gas-phase protolysis Ru(CH3)Cp(CO)2 + CH3CH2OH → Ru(CH3CH2O)Cp(CO)2 + CH4 by ωB97X-D3(BJ) => new Ru–O bond length in the first product 2.01 angstrom, Mayer bond order of the first product's new ruthenium–oxygen bond 0.76, partial atomic charge (Hirshfeld) on Ru in product 1 0.39 e, d(H–C) of the new bond in the second product 1.10 angstrom, BO_Mayer(H–C) of the new bond in product 2 1.00
glassy MgAl2O4, one He atom, lowest-energy interstitial site of one cell, centre 2.4 Å from the nearest pristine host atom, shortest contact with the host He···O 2.46 Å by rev-vdW-DF2 on r2SCAN+rVV10 geometries (remark: not checked against measurements; a learned potential made the glass) => solution energy (relative to the free gas, negative if bound) 0.32 eV
dissociation of adsorbed Al(CH3)3 into adsorbed Al(CH3)2 and CH3 on the Al-terminated Al3Ta(110) surface precovered with 17.2 aluminum atoms per nm², lateral cell area: 1.4 nm² by harmonic transition-state theory on r2SCAN+rVV10//rev-vdW-DF2 (remark: the same calculation in rev-vdW-DF2 missed its lab check on clean surfaces' barriers; the surface itself rearranges) => log10 of the forward rate coefficient in s⁻¹ at 200 °C 9.1, log10 of the forward rate coefficient in s⁻¹ at 300 °C 9.7, log10 of the forward rate coefficient in s⁻¹ at 400 °C 10.1, 300 °C reverse rate constant per site at unit coverages, log10(k/s⁻¹) 10.5, log10 of the fraction of gas-phase collisions with the surface that lead to reaction at 300 °C -1.1
IrCl(CO)3(ads) on (Al,Ir)-terminated IrAl(110) (Ir precoverage = 15.6 atoms/nm²), lateral cell area: 1.02 nm² by rev-vdW-DF2 (remark: it may split as it lands) => shortest bond from adsorbate Ir to surface Ir 2.64 angstrom, shortest C-Ir distance (adsorbate C, surface Ir) 1.97 angstrom, shortest Cl-Ir distance (adsorbate Cl, surface Ir) 2.42 angstrom, longest intra-adsorbate Ir-C bond length 2.12 angstrom, longest intra-adsorbate C-O bond length 1.18 angstrom, Ir–Cl bond length in the adsorbate 2.54 angstrom
m-HfO2, Nb_Hf-S_O pair, global-minimum configuration found for each charge state by DD-r2SCAN (remark: the supercell may bias an open shell's anisotropy; not checked against measurements) => formation energy sensitivity to equibiaxial tensile strain in the (001) plane for the defect with charge 0, ∂E_form/∂ε -254 meV/%, strain coefficient of the formation energy for uniaxial stress along [100], tension positive, charge state q = 0 -10 meV/%
CH3CH2I(ads) → CH2CH2I(ads) + H(ads) on MeCp-covered Ru(0001) (1.9 MeCp/nm²), lateral cell area: 1.59 nm² by RPBE//rev-vdW-DF2 (remark: any barrier to entering the layer is left out; the saddle is mainly another motion than the bond's breaking; further bonds break past the saddle; the top lies below the separated reactants or products) => transition-state level on the energy profile, with the gas-phase reactant as zero 0.02 eV
alpha-cristobalite SiO2 (101) surface carrying 4.9 × 10¹⁴ single silanols/cm², band of the Mo-N stretch of N bonded to two C and Mo (3 modes per cell) at the reacting site before the step O-Mo(NMe2)3* → O-MoH(NMe2)2* + MeN=CH2 (earlier: Mo(NMe2)4 binds at O-H and loses NMe2 as HNMe2), A_cell = 1.6 nm² by rev-vdW-DF2 => mean bond length ⟨r⟩ of the stretching bonds 1.944 angstrom
alpha-Al2O3 [R-3c], N on O's site next to N on O's site, charge +1, C1 symmetry, atom: the other of the defect's two N, with 1 N and 3 Al as neighbours by DFT-r2SCAN => maximum eigenvalue of the atom's 3×3 on-site Hessian block (all other atoms frozen) 30.3 eV/Å², second-largest eigenvalue of the single-atom Hessian (all other atoms frozen) 20.8 eV/Å², on-site force constant along the softest direction (all other atoms fixed) 12.4 eV/Å²
the reaction NH3* → NH2* + H* on Rh(211) precovered with 9.4 NH per nm², 1.07 nm² cell by rev-vdW-DF2 (remark: not checked against measurements) => energy of reaction with all species adsorbed separately 0.05 eV
β-Ga2O3 [C2/m, #12], Re_Ga defect, Ga site with 6 O ligands, mean bond length 2.00 Å, net spin moment 1 μB when the charge is +3 and 2 μB when it is +2 by DFT-r2SCAN (remark: the host also self-traps holes; such barriers missed their lab check, and real ones can be far lower) => height of the crossing point above the initial-state minimum in the configuration coordinate diagram, hole capture at q = +2 0.04 eV, Eb (Marcus), hole capture, q = +2 0.04 eV
reaction Ru(CO)4* → Ru(CO)3* + CO* on Ru/Si-terminated CsCl-type RuSi(110) precovered with 16.5 Ru per nm², lateral cell area: 0.97 nm² by rev-vdW-DF2 (remark: this method missed its lab check on clean surfaces' barriers; the program warned about an electronic state) => transition-state level on the energy profile, with the gas-phase reactant as zero -5.39 eV
fragmentation of surface-bound Mo(HBr)(NH)Br into surface-bound Mo(NH)Br and HBr on the (001) face of beta-Mo2N terminated by molybdenum and nitrogen by rev-vdW-DF2 (remark: this method puts whole depositions too far uphill; the program warned about an electronic state) => energy of reaction with all species adsorbed separately -0.20 eV